Compound; Symmetry; Functional; Result
FeGa; Pm3̄m, cubic; PET-OMat-S (machine-learned potential); "polycrystalline shear modulus in the Voigt-Reuss-Hill approximation 56.18 GPa; modulus of elasticity (Hill average) 151.4 GPa; elastic constant C11 199.7 GPa; elastic constant C12 148.5 GPa; elastic constant C44 94.34 GPa; Hill-averaged Poisson ratio 0.348"
Al₃NP₂; Imm2, orthorhombic; SevenNet-0+D3(BJ) (machine-learned potential); "polycrystalline shear modulus in the Voigt-Reuss-Hill approximation 33.85 GPa; modulus of elasticity (Hill average) 90.93 GPa; Hill-averaged Poisson ratio 0.343; Vickers hardness HV from an empirical formula 5.111 GPa; longitudinal sound speed in the polycrystalline material 7.310 km/s; transverse wave speed cT in a polycrystalline solid 3.572 km/s"
LiYPdSn; F4̄3m, cubic; SevenNet-0 (machine-learned potential); "polycrystalline shear modulus in the Voigt-Reuss-Hill approximation 23.28 GPa; modulus of elasticity (Hill average) 64.02 GPa; elastic constant C11 100.7 GPa; elastic constant C12 77.62 GPa; elastic constant C44 37.18 GPa; Hill-averaged Poisson ratio 0.375"
Si₃Ge₂Sn; P3m1, trigonal; PBEsol; "polycrystalline shear modulus in the Voigt-Reuss-Hill approximation 42.44 GPa; modulus of elasticity (Hill average) 106.1 GPa; elastic constant C11 128.2 GPa; elastic constant C12 45.93 GPa; elastic constant C13 34.56 GPa; elastic constant C33 151.9 GPa"
Mg₆IrAg₂; P3̄m1, trigonal; PET-OMAD-S (machine-learned potential); "polycrystalline shear modulus in the Voigt-Reuss-Hill approximation 18.14 GPa; modulus of elasticity (Hill average) 49.36 GPa; elastic constant C11 119.2 GPa; elastic constant C12 50.94 GPa; elastic constant C13 20.79 GPa; elastic constant C33 111.0 GPa"
AgGaZn₅; P4/mmm, tetragonal; MACE-MPA-0 (machine-learned potential); "polycrystalline shear modulus in the Voigt-Reuss-Hill approximation 15.30 GPa; modulus of elasticity (Hill average) 42.26 GPa; elastic constant C11 72.55 GPa; elastic constant C12 49.88 GPa; elastic constant C13 50.54 GPa; elastic constant C33 87.48 GPa"
Na₂SnZrSe₄; P2/m, monoclinic; PBEsol; "polycrystalline shear modulus in the Voigt-Reuss-Hill approximation 25.02 GPa; modulus of elasticity (Hill average) 61.91 GPa; Hill-averaged Poisson ratio 0.237; longitudinal sound speed in the polycrystalline material 3.853 km/s; transverse wave speed cT in a polycrystalline solid 2.262 km/s; elastic-constant Debye temperature TD 257.8 K"
KAu₃S₂; P3̄m1, trigonal; SevenNet-0 (machine-learned potential); "polycrystalline shear modulus in the Voigt-Reuss-Hill approximation 2.06 GPa; modulus of elasticity (Hill average) 5.81 GPa; elastic constant C11 11.51 GPa; elastic constant C12 10.02 GPa; elastic constant C13 9.14 GPa; elastic constant C33 20.88 GPa"
cubic Ca2Sn; Fm-3m; r2SCAN; "polycrystalline shear modulus in the Voigt-Reuss-Hill approximation 23.14 GPa; modulus of elasticity (Hill average) 56.30 GPa; elastic constant C11 69.46 GPa; elastic constant C12 14.97 GPa; elastic constant C44 20.74 GPa"
In₃PAsN; Imm2, orthorhombic; PBEsol; "polycrystalline shear modulus in the Voigt-Reuss-Hill approximation 30.45 GPa; modulus of elasticity (Hill average) 80.67 GPa; Hill-averaged Poisson ratio 0.325; Vickers hardness HV from an empirical formula 4.597 GPa; longitudinal sound speed in the polycrystalline material 4.526 km/s; transverse wave speed cT in a polycrystalline solid 2.305 km/s"
CrCo₃Ni; Cm, monoclinic; MEAM (force field); "polycrystalline shear modulus in the Voigt-Reuss-Hill approximation 66.22 GPa; modulus of elasticity (Hill average) 178.5 GPa; highest Γ-point phonon frequency of the simulation cell 289.2 cm^-1; mixing enthalpy with respect to I4/m CrCo₄ and I4/m CrNi₄ -6.555 meV per atom; Hill-averaged Poisson ratio 0.347; longitudinal sound speed in the polycrystalline material 5.744 km/s"
Pt₂Zn₂Si; P3̄m1, trigonal; SevenNet-0 (machine-learned potential); "polycrystalline shear modulus in the Voigt-Reuss-Hill approximation 25.16 GPa; modulus of elasticity (Hill average) 71.48 GPa; elastic constant C11 191.2 GPa; elastic constant C12 147.1 GPa; elastic constant C13 131.8 GPa; elastic constant C33 161.5 GPa"